Sulfur incorporated on the oxygen sublattice (SO) in rock-salt magnesia (neutral defects at 1e20 cm⁻³) was studied in HSE06 (partly with r²SCAN force constants) + T-matrix and Boltzmann transport (remark: the same calculation in r2SCAN missed its lab check), where its lattice thermal conductivity at 300 K (with only the defect's mass change) equals 52.2 W/(m K) and its lattice thermal conductivity at 300 K (with only the defect's force-constant change) equals 43.2 W/(m K).
Within transition-state theory on r²SCAN+rVV10, the reaction aniline → aniline* (which only swaps a proton with the surface) on amorphous HfO2 with 6.7 OH per 100 Å² of surface (surface cell area 1.19 nm², p = 10 Pa) (remark: this method missed its lab check on sticking probabilities; one patch of a glass that a learned potential made; other bonds change too; the product can fall back, so it assumes a further step that takes 1 s; the saddle may be that of another motion; the step only swaps a proton, and leaves the molecule whole; with estimated vibrations) is found to have a log10 of the net rate per site in s⁻¹, ignoring competing reactions (150 °C) of -0.1, a log10 of the net rate per site in s⁻¹, ignoring competing reactions (250 °C) of -1.1, a log10 of the net rate per site in s⁻¹, ignoring competing reactions (350 °C) of -3.2 and a log10 of the net rate per site in s⁻¹, ignoring competing reactions (450 °C) of -4.7.
Within RPBE//r²SCAN+rVV10, the etch step (*O)2SiF2 + CHF3(g) → (*O)SiF3 + *OCHF2 (CHF3 breaking the Si-O back bond) on amorphous SiO2 with a surface F coverage of 4.1 nm⁻² (Si site with initial bond lengths Si-F 1.56, 1.58 Å and Si-O 1.60, 1.61 Å, breaking the 1.61 Å bond, 1.45 nm² cell) (remark: not checked against measurements; one patch of a glass that a learned potential made; one site of one small amorphous model; the surface is metastable, as it has a lower form) is found to have an adsorption energy before reaction (negative if bound) of 0.30 eV and a reaction energy (from the separated reactants to the product) of 0.42 eV.
Rhodium incorporated on the tungsten sublattice (RhW) in 2H-tungsten disulphide was studied in r²SCAN+rVV10 (remark: the spin is unsure), where its unpaired electrons (charge 0) equals 1, its unpaired electrons (charge -1) equals 0.0 and its local moment on the Rh atom (charge 0, in its PAW sphere) equals 0.15 μB.
zirconium substituted on the hafnium site at the 180° domain wall on (010) in ferroelectric Pca2_1 HfO2 (same tetragonal distortion in both domains, no polar-layer offset, q = 0, defect at nonpolar parent coordinates (0, 0, 0), 53 Å² of DW per defect, DW motion without O leaving its cation tetrahedron) was studied in PBEsol on r²SCAN+rVV10 geometries (remark: not checked against measurements), where its barrier for the wall to step through the defect (easier direction) equals 0.193 eV, its barrier for the wall to step through the defect (harder direction) equals 0.220 eV, its highest overall climb for the wall to pass the defect (easier direction) equals 0.258 eV, its highest overall climb for the wall to pass the defect (harder direction) equals 0.260 eV and its barrier for the same area of wall without the defect equals 0.234 eV.
Within r²SCAN with semicore states, an O atom (bonded to 1 In, 1 Ga and 2 Zn at 1.90 to 2.18 Å) in underdense amorphous InGaZnO4 of density 5.53 g/cm³ (quenched sample no. 7, free of defects) (remark: such values missed their lab check; a learned potential made the glass; the sign means little, as η is near 1) is found to have a quadrupole coupling C_Q of ¹⁷O of 1.82 MHz.
Within r²SCAN-D4//PBE0-D3(BJ), the gas-phase reaction Y(iPr-amd)3 → Y(iPr-amd)2 + iPr-amd (iPr-amd: N,N'-diisopropylacetamidinato) (remark: not checked against measurements; the functionals disagree widely) is found to have a bond dissociation enthalpy at 298 K of 469.2 kJ/mol.
gaseous CuCp(N2)⁻ (doublet, anion of: (cyclopentadienyl)(dinitrogen)copper) was studied in ωB97X-D3(BJ) (remark: the ion is at best metastable), where its shortest Cu-C distance (center to ligand) equals 2.139 Å, its longest Cu-C distance (center to ligand) equals 2.885 Å, its Cu-N distance (center to ligand) equals 1.904 Å and its Cp-Cu-N angle equals 150 degrees.
an ordinary near-interface As–As bond in Al2O3/In0.5Ga0.5As(001) (As-terminated substrate) (1.2 Å into the In0.5Ga0.5As from interface 1, the upper As-terminated (001) face of In0.5Ga0.5As against Al2O3, total charge 0, reaction: among the atoms of As-As + H2, a step that breaks As-As and H-H and forms As-H and As-H) was studied in r²SCAN+rVV10 (remark: one path at one site in one model; a more direct path may be much lower; not checked against measurements), where its energy of the transition state relative to the neutral site alone and H2 in the gas equals 1.08 eV.
Within DD-RSH-CAM, lanthanum incorporated on the boron sublattice (LaB) in Al7BN8 (Cm) (chemically ordered alloy) (remark: less sure for a partly filled d or f shell; the carriers may be the host's own) is found to have a transition level above valence band (+1/0) of 0.69 eV and a transition level below conduction band (+1/0) of 5.22 eV.
A C atom (in C8H22MoN4; bonded to 2 H and N, and to W of the surface) of reacted Mo(NMe2)4 (split into C8H22MoN4 (on W) and 2 × H (on W)) on bare W(110) (coverage 0.88 per nm²) was studied in r²SCAN ΔSCF on r²SCAN+rVV10 geometries (remark: its lab check passed, but had no case like this; other products may be lower), where its core-level C 1s binding energy (from the Fermi level, calibrated to one measured line) equals 283.71 eV.
Hf0.5Zr0.5O2:La (Pca2₁, 6.25% cation-site substitution, 1.56% of O sites vacant for charge balance) ((111) layer under equibiaxial strain of -1%, one Hf15Zr15La2O63 special quasi-random cell, domain-wall-free switching through Pbcm with oxygen displaced across the cation layers) was studied in HSE06 on r²SCAN+rVV10 geometries, where its calculated band gap (at the transition state) equals 5.0 eV.
The reaction W(CO)6 → W(CO)5* + CO* (dissociative adsorption) on pristine Cu(111) surface (0.88 nm² supercell) was studied in r²SCAN+rVV10 (remark: this method missed its lab check on barriers; a barrierless path may exist), where its activation barrier (from the adsorbed state) equals 0.01 eV, its transition-state energy (relative to the separated reactants) equals -0.51 eV, its reverse barrier equals 1.31 eV and its overall barrier (largest rise from any state to a later one) equals 0.01 eV.
Within r²SCAN-D4//PBE0-D3(BJ), the gas-phase reaction SiH3(NMe2) → SiH(NMe2) + H2 is found to have a reaction enthalpy at 298 K of 155.9 kJ/mol.
An O atom (neighbours In at 2.16 Å (which has 5 O), In at 2.17 Å (4 O), In at 2.25 Å (6 O), In at 2.33 Å (6 O); 2.86 Å from the defect) at an O vacancy (charge +1; the missing O was bonded to 3 In and 1 Zn; nearest metals Zn at 2.0 Å, In at 2.1 Å, In at 2.5 Å, In at 3.0 Å and Zn at 3.6 Å) in amorphous In-Ga-Zn oxide (In:Ga:Zn = 4:2:3) was studied in HSE06 on r²SCAN geometries (remark: a learned potential made the glass; it may ionize in a larger cell; this form is never the stable one in HSE06), where its net s spin on the atom (in its PAW sphere) equals 0.012 electrons and its net p spin on the atom (in its PAW sphere) equals 0.058 electrons.
Within PBEsol on r²SCAN geometries, interstitial Co in amorphous HfSiO4 (lowest-energy site per supercell, averaged over supercells) (remark: not checked against measurements; a learned potential made the glass; an electronic state is unsure) is found to have a transition level above valence band (+3/+2) of 0.42 eV.
the gas-phase dissociative ionization e⁻ + N2O → N2⁺ + O + 2 e⁻ (parent molecule: nitrous oxide) was studied in PBE0-D3(BJ)//ωB97X-D3(BJ), where its thermochemical threshold energy at 0 K equals 17.76 eV.
Within DFT (PBEsol), the step along [-12-10] on the (10-10) surface of Ru (ruthenium metal) (P63/mmc) (one-layer step derived from non-reconstructed vicinal (20-21), 8.5 Å terraces capped by a narrowly spaced plane pair, energetically preferred edge termination at the PBEsol level, its lowest-coordination site being Ru with 8 nearest neighbors) is found to have a lowering of the step energy by relaxation (per period) of 40 meV, a number of missing neighbours per period (within 3.15 Å, beyond the terraces') of 1, a step period of 2.69 Å and a step height of 2.33 Å.
Within LDA on r²SCAN+rVV10 geometries, a free-standing (001) film of 4 cation layers cut from monoclinic (P21/c) Hf0.5Zr0.5O2 (Hf and Zr in alternate planes, with 2 H2O taken up on each face per 27 Å² cell) (remark: not checked against measurements; sensitive to the arrangement of H) is found to have a magnitude of the difference between its faces' vacuum levels of 0.16 eV.
Within r²SCAN ΔSCF on r²SCAN+rVV10 geometries, a surface Si atom (bonded to H and 2 Si, and to S of the adsorbate; 0.1 Å above the adsorbate-free surface's top heavy atom) beside reacted SO2 (inserted into a surface Si-Si bond) on Si(100)-(2×1):H with H–Si–Si–H dimers (θ = 0.85 nm⁻²) (remark: its lab check passed, but had no case like this; other products may be lower) is found to have a core-level Si 2p3/2 binding energy (from the vacuum level of the adsorbate-free surface, calibrated to one measured line) of 104.27 eV, a core-level Si 2p3/2 binding-energy shift (relative to the substrate's own line) of 0.42 eV, an initial-state part of the Si 2p3/2 shift (relative to the substrate's own line) of 0.13 eV and a final-state (screening) part of the Si 2p3/2 shift (relative to the substrate's own line) of 0.29 eV.
Within PBEsol + Boltzmann transport with a constant relaxation time, Ba2NiSi3 (P-62m) (r²SCAN geometry) (remark: the same calculation in r2SCAN missed its lab check on Hall coefficients for a constant mean free path; the mean Hall coefficient's sign depends on the scattering that is assumed; so anisotropic that a polycrystal's value can lie far from the mean) is found to have an ordinary weak-field Hall coefficient at 295 K (negative if electron-like) (field along a) of 3.33 ×10⁻¹⁰ m³/C, an ordinary weak-field Hall coefficient at 295 K (negative if electron-like) (field along c) of 13.1 ×10⁻¹⁰ m³/C and an ordinary weak-field Hall coefficient at 295 K (negative if electron-like) (averaged over directions) of 6.59 ×10⁻¹⁰ m³/C.
Within r²SCAN+rVV10//rev-vdW-DF2, the reaction Ir(MeCp)* → Ir* + (MeCp)* on Ir(211) (remark: this method puts whole depositions too far uphill) is found to have a reaction energy (each species adsorbed separately) of -0.01 eV.
Within transition-state theory on CCSD(T)//PBE0-D3(BJ), the gas-phase reaction Li(dmap) + H2O → Li(OH) + Hdmap (dmap: 1-dimethylamino-2-propoxo) (remark: not checked against measurements; the saddle lies below the separated products; the reactants first form a complex; the barrier from the reactants' complex may be much higher) is found to have a log10 of the rate per molecule in s⁻¹ under 100 Pa of the co-reactant (200 °C) of 2.4, a log10 of the rate per molecule in s⁻¹ under 100 Pa of the co-reactant (300 °C) of 3.2 and a log10 of the rate per molecule in s⁻¹ under 100 Pa of the co-reactant (400 °C) of 3.8.
aqueous [Fe(C5H7O2)(H2O)4]²⁺ (octahedral, sextet, ligand bound by 2 carbonyl O; ligand, in any protonation state: acetylacetonate) was studied in ωB97M-V/SMD//B3LYP-D4 with no outer waters, where its lowest Wiberg bond order from Fe to the ligand's carbonyl O equals 0.39, its highest Wiberg bond order from Fe to the ligand's carbonyl O equals 0.42, its lowest Wiberg bond order from Fe to water equals 0.20 and its highest Wiberg bond order from Fe to water equals 0.23.